DFT results

Calculations on a (110)-oriented ScTiIrNi surface in F-43m (8.8 Å thick layer) with rev-vdW-DF2 yield a density of states within about 0.2 eV of the Fermi energy of 0.849 states/eV per atom.
With HISS, we obtain for the (100) surface of ScNbSi in I4/mmm (5.7 Å film) (remark: doubtful: it includes the strain energy of another functional's geometry) an E_surf of 2.15 J/m2.
With r2SCAN, we obtain for Mo3As in Pm-3n a heat of formation of -0.01 eV/atom.
Calculations on neutral O_i in Co3NiAl4 in P4/mmm (32-atom host supercell, chemical potentials taken from the elemental phases) with r2SCAN yield a defect formation energy of 0.02 eV.
With LDA, we obtain for Bi_Ni in Cr3Si-type V3Ni (1 of 8 replaced) a density of states within about 0.4 eV of the Fermi energy of 1.339 states/eV per atom.
Calculations on In4Al4N2AsP5 in Imm2 with GFN1-xTB (tight binding) yield a V/N of 21.3 Å³/atom.
Calculations on the (001) surface of RuGeSi in P4/nmm (5.4 Å film) with vdW-DF2 yield a density of states within about 0.2 eV of the Fermi energy of 0.517 states/eV per atom.
With HSE06, we obtain for neutral Ag_Ca in CaAg2 in Imma (24-atom cell, Ag-rich growth conditions) (remark: doubtful: it includes the strain energy of another functional's geometry) a defect formation energy of 0.67 eV.
With rev-vdW-DF2, we obtain for In5GaTe4Se2 in P3m1 a density of states within about 0.4 eV of the Fermi energy of 0.434 states/eV per atom.
With HSE06, we obtain for neutral V_Ag in TaCo4Ag in F-43m (24-atom simulation cell) (remark: doubtful: the cells may be in different spin or electronic states, so their differences needn't come from the stated change) a density of states within about 0.4 eV of the Fermi energy of 0.360 states/eV per atom, a spin polarization near EF of -5.81 %, a total spin moment ms of the cell of 24.98 μ_B and a maximum site-projected spin moment of 2.023 μ_B.
Calculations on a (10-11)-oriented Mg8Ag6Sn surface in R-3 (12.8 Å thick layer) with MACE-MPA-0 (machine-learned potential) yield an E_surf of 0.79 J/m2.
With HSE06, we obtain for the (010) surface of AuAsTe in Cm (4.0 Å film) a calculated energy band gap of 0.00 eV.
With r2SCAN+rVV10, we obtain for ScTaCo2Bi2 in Pmn2_1 a heat of formation of -0.25 eV/atom.
Calculations on neutral Hf_Zr in Hf2Zr2VS10 in C2/m (30-atom simulation cell) with rVV10 yield an average displacement of first-nearest-neighbor atoms away from the defect site of -0.020 Å and a largest displacement magnitude among host-lattice atoms of 0.184 Å.
With r2SCAN, we obtain for a (001)-oriented V4SbSe8 surface in F-43m (10.2 Å thick layer) a magnetic moment per atom of 0.58 Bohr magnetons per atom.
With rVV10, we obtain for Cl_Se (site 1 of 5) in Pt4SSe5Te2 in P3m1 (1 of 15 replaced) a density of states within about 0.4 eV of the Fermi energy of 0.366 states/eV per atom.
Calculations on a slab model of the (110) surface of InGaBi2 (ca. 13 Å thick, in the ordered crystal's own setting, outermost Bi sites occupied by P) with HSE06 (remark: doubtful) yield a density of states within about 0.2 eV of the Fermi energy of 0.328 states/eV per atom.
Calculations on Ge3SiC in Cm with HSE12 yield a density of states within about 0.4 eV of the Fermi energy of 0.009 states/eV per atom.
Calculations on neutral Ta_i in Ta3NbW2C3 in P3m1 (36-atom simulation cell) with MS-PBEl yield a density of states within about 0.4 eV of the Fermi energy of 0.369 states/eV per atom.
With HSE06, we obtain for the (11-20) surface of Zn4SSe2Te in R3m (10.0 Å film) a CBM depth below vacuum of 3.43 eV.
With PET-MAD-S 1.6 (machine-learned potential), we obtain for neutral V_Ge in Hf4AuGeN2 in P-6m2 (32-atom host supercell, chemical potentials taken from the elemental phases) a defect formation energy of 1.95 eV.
Calculations on a (11-20)-oriented CaMg5As4 surface in P-3m1 (6.4 Å thick layer) with HSE06 yield an E_surf of 0.87 J/m2.
Calculations on MgRu4FeGa2 in P4/mmm with PBEsol (remark: not the ground state) yield a unit-cell parameter a of 4.202 Å and a unit-cell edge length c of 6.048 Å.
With PBEsol, we obtain for Cs2TeCl4Br2 in I4/mmm a reciprocal of the direction-averaged inverse hole effective mass of 1.460 m_0, a G_VRH of 6.17 GPa, a Hill Young's modulus EH of 15.57 GPa, a c11 of 19.77 GPa and a c12 of 5.43 GPa.
With HSE06, we obtain for a (110)-oriented Ag3Cu7 surface in P4mm (3.9 Å thick layer) a workfunction of 4.52 eV.
Calculations on Zr4AuGe in P4/mcc with PET-OMat-S (machine-learned potential) yield a heat of formation of -0.53 eV/atom.
With PBEsol, we obtain for a (110)-oriented ZrInSn2 surface in P4/mmm (8.2 Å thick layer) a workfunction of 4.07 eV.
Calculations on a (110)-oriented W5Mo surface in P4/mmm (8.9 Å thick layer) with PBEsol yield an E_surf of 3.51 J/m2.
With r2SCAN+D4, we obtain for neutral V_Cu in KThCuS3 in Cmcm (36-atom simulation cell) a total spin moment ms of the cell of 1 μ_B and a maximum site-projected spin moment of 0.155 μ_B.
Calculations on FrAsH in C2/m with HSE06 yield a calculated width of the largest electronic gap close to EF of 0.996 eV and a calculated highest occupied to lowest unoccupied eigenvalue gap of 0.996 eV.
With PBEsol, we obtain for Ag2ZnBr4 in P-42m a me* of 0.26 m_0.
Calculations on Mg3PtPd2Zn3 in P-62m with r2SCAN+SOC yield a density of states within about 0.4 eV of the Fermi energy of 0.325 states/eV per atom.